When the reaction O-H* + EtI → O-C2H5* + HI (EtI = iodoethane) on amorphous HfO2 with 6.7 OH/nm² (surface cell area 1.19 nm², p = 10 Pa) is calculated with transition-state theory on HSE06-D3(BJ)//r2SCAN+rVV10 (remark: not checked against measurements; one patch of a glass that a learned potential made), the EA (Arrhenius) for volatile product desorption at 250 °C is 0.51 eV and the log10 of the first-order rate constant for desorption of the gaseous product in s⁻¹ at 250 °C is 10.2. When the reaction N-H* + SiH2I2 → N-SiH2I* + HI on amorphous Si3N4 with 4.3 NH2 and 4.3 NH per 100 Å² of surface (surface cell area 1.16 nm², p = 10 Pa) is calculated with transition-state theory on r2SCAN+rVV10 (remark: not checked against measurements; its edge-sharing tetrahedra may be unusually reactive; one patch of a glass that a learned potential made; the adsorbed by-product has given its proton to another atom; the slab has a lower form), the EA (Arrhenius) for volatile product desorption at 250 °C is 1.06 eV, the log10(A_des / s⁻¹) for the gaseous product at 250 °C is 16.1 and the log10 of the first-order rate constant for desorption of the gaseous product in s⁻¹ at 250 °C is 5.9. When the reaction O-H* + Hf(NEtMe)4 → O-Hf(NEtMe)3* + HNEtMe (with further changes of bonds; Hf(NEtMe)4 = tetrakis(ethylmethylamido)hafnium) on amorphous SiO2 with 4.1 OH/nm² (surface cell area 1.45 nm², p = 10 Pa) is calculated with transition-state theory on r2SCAN+rVV10 (remark: not checked against measurements; an upper limit; one patch of a glass that a learned potential made; other bonds change too; the slab has a lower form), the EA (Arrhenius) for volatile product desorption at 250 °C is 1.23 eV, the log10(A_des / s⁻¹) for the gaseous product at 250 °C is 18.1 and the log10 of the first-order rate constant for desorption of the gaseous product in s⁻¹ at 250 °C is 6.2. When the reaction OH* + Hthd → thd* + H2O (Hthd = 2,2,6,6-tetramethyl-3,5-heptanedione (enol)) on amorphous Al2O3 with 7.2 OH/nm² (surface cell area 2.22 nm², p = 10 Pa) is calculated with transition-state theory on rev-vdW-DF2//r2SCAN+rVV10 (remark: not checked against measurements; one patch of a glass that a learned potential made; the slab has a lower form), the EA (Arrhenius) for volatile product desorption at 250 °C is 0.55 eV and the log10 of the first-order rate constant for desorption of the gaseous product in s⁻¹ at 250 °C is 11.5. When the reaction O-H* + MoO2Cl2 → O-MoO2Cl* + HCl on amorphous WO3 with 4.1 OH per nm² (a model of tungsten's native oxide) (1.46 nm² cell, gas at 10 Pa) is calculated with transition-state theory on rev-vdW-DF2//r2SCAN+rVV10 (remark: not checked against measurements; one patch of a glass that a learned potential made; other bonds change too), the EA (Arrhenius) for volatile product desorption at 250 °C is 0.31 eV and the log10 of the first-order rate constant for desorption of the gaseous product in s⁻¹ at 250 °C is 13.0.